Ge<sub>4</sub>Te<sub>3</sub>Se (Pm-3m) / LDA (remark: doubtful: the cell and its end members may not have kept one structure) / excess enthalpy over a mechanical mixture of Fm-3m GeTe and Fm-3m GeSe: 23.12 meV atom⁻¹
Ni2AgTe3 (P-3m1), neutral Ag-on-Ni antisite (next to 6 Te), 36-atom cell / PBEsol+DMFT / long-time d-shell moment in the paramagnet (maximum over sites): 0.021 Bohr magnetons / largest equal-time local magnetic moment of any d shell: 0.994 Bohr magnetons
Cd4Zn4S7Te (Pm), neutral Cd vacancy (site 4 of 4), 32-atom cell / BEEF-vdW (remark: doubtful: the moment doesn't fit the electron count, so bands are partly filled on this k-mesh) / total spin moment per cell: 1.323 Bohr magnetons / largest local magnetic moment (spin contribution): 0.154 Bohr magnetons
FeCoNi3 (I4mm) / r²SCAN+rVV10 / net spin moment: 1.4 Bohr magnetons per atom
PdPtMg<sub>2</sub> (Cmmm) / BEEF-vdW / density of states within about 0.4 eV of the Fermi energy: 0.250 states/eV per atom
Al<sub>2</sub>GaPdRh<sub>2</sub>Hf<sub>3</sub> (Amm2) / PBEsol / bulk modulus K: 164 GPa
AgCu2SbTe4 (I-42m), I substituting for Te, 1 in 20 / optB88-vdW / density of states within about 0.4 eV of the Fermi energy: 0.402 states/eV per atom
pentamolybdenum trisilicide (C2/c), Mg replacing Mo (Mg<sub>Mo</sub>) (15-fold site), 1 in every 20 substituted / SOGGA / density of states within about 0.4 eV of the Fermi energy: 0.608 states/eV per atom
hexagonal iron germanide(10-11) surface (P6/mmm), thickness t = 4.8 Å / SevenNet-0 (machine-learned potential) / surface energy: 1.2 J/m²
Cd<sub>2</sub>OSe(100) surface (Pnma), thickness t = 6.0 Å / HSE06 / conduction band minimum below the vacuum level: 4.1 eV
MgZn7SeTe7 (Pmm2) / PBEsol / harmonic average of the effective mass of holes over crystal directions: 0.205 m0 / Hill shear modulus: 22.40 GPa / Young's modulus (Voigt–Reuss–Hill average): 58.43 GPa / Γ-point frequency of the computational cell's topmost phonon branch: 279.3 cm⁻¹ / excess enthalpy over a mechanical mixture of Pmm2 Mg<sub>8</sub>SeTe<sub>7</sub> and Pmm2 Zn<sub>8</sub>SeTe<sub>7</sub>: -7.344 meV atom⁻¹ / Hill-averaged Poisson ratio: 0.304
AlAg<sub>2</sub>Ba (P6<sub>3</sub>/mmc) / HISS / density of states within about 0.4 eV of the Fermi energy: 0.453 states/eV per atom
InPd<sub>3</sub>(10-10) surface (P6<sub>3</sub>/mmc), thickness t = 9.8 Å / PBEsol / work function: 4.7 eV
Sn<sub>3</sub>Au<sub>3</sub>K(100) surface (Pmmn), thickness t = 4.7 Å / PBEsol / conduction band minimum below the vacuum level: 3.6 eV
SbAsTe<sub>3</sub> (C2/m), S replacing Sb (S<sub>Sb</sub>), 1 in every 6 substituted / r²SCAN+rVV10 / ΔE<sub>sub</sub>: 1.4 eV
AlAu<sub>3</sub>Pd<sub>3</sub>Ni (C2/c) / PBEsol (remark: doubtful: the average over energy may be far from the value at the Fermi level itself, and can even change the other way) / density of states within about 0.4 eV of the Fermi energy: 0.538 states/eV per atom